1. At2Pb (C2/m, #12), Br_At defect, 1 of 24 replaced: Hartree-Fock theoretical maximum gap around the Fermi energy 7.479 eV, theoretical E_LUMO − E_HOMO 7.479 eV
2. Ge3SiSn (Cm, #8), As_Ge defect (site 4 of 6), 1 of 18 replaced: DFT (LDA) substitution energy 0.52 eV
3. hafnium nickel silicide (HfNiSi2) (P4/nmm, #129), (100) surface plane, 3.7-Å-thick slab: DFT-PBEsol theoretical energy gap 0.00 eV
4. AuGeRhSe4 (Imma, #74): DFT-HSE06 theoretical energy gap 0.63 eV
5. Ir8Pt intermetallic (I4/mmm, #139), neutral V_Ir defect (next to 11 Ir and 1 Pt), periodic cell with 27 atoms: r2SCAN+D3(BJ) N(E) within ~0.4 eV of EF 0.953 states/eV per atom
6. Mg3Tl2Ga3 intermetallic (C2/m, #12): DFT-r2SCAN theoretical energy gap 0.00 eV
7. CsCl-type rhodium aluminide, Co_Rh defect, 1 of 16 replaced: DFT-r2SCAN substitution energy 1.42 eV
8. MgAg2Sn (P4/mmm), neutral Sn-on-Ag antisite, 32-atom cell, from the pure elements: PET-OMAD-S (machine-learned potential) formation energy 0.41 eV
9. beryllia (P63/m, #176), neutral H_i defect, 36-atom simulation cell, Be-rich chemical potentials: PBEsol+D3(BJ) (remark: doubtful: it includes the strain energy of another functional's geometry) formation energy 2.27 eV
10. MgLaAg intermetallic (P31m, #157), Pt_Ag defect (next to 3 La and 6 Mg), 1 of 9 replaced: DFT-PBEsol substitution energy -1.59 eV
11. Fe3Ga2 (R-3m), (10-11) surface, 8.3 Å film: DFT-r2SCAN net magnetic moment μ 1.47 μB/atom
12. V4Cr3 intermetallic (Cm, #8): DFT-r2SCAN smallest interatomic separation 2.460 Å
13. AgAu2In4Pd4Zn (Cm, #8): DFT-r2SCAN E_form -0.34 eV atom⁻¹
14. Y5Si3 (P63/mcm), Zr substituting for Y (8-fold site), 1 in 20: DFT-PBEsol N(E) within ~0.4 eV of EF 0.725 states/eV per atom
15. lithium barium titanium oxide (Li2BaTiO4) (I-42m, #121), neutral Ti_Li defect, periodic cell with 32 atoms: PBEsol+U M_tot per cell 0.999 μ_B, max. atomic spin moment ms 0.476 μ_B
16. Al5AsP2Sb2 (Imm2, #44), neutral As_Sb defect, 70-atom supercell, elemental reference states: r2SCAN+SOC (remark: doubtful: it includes the strain energy of another functional's geometry) formation energy -0.85 eV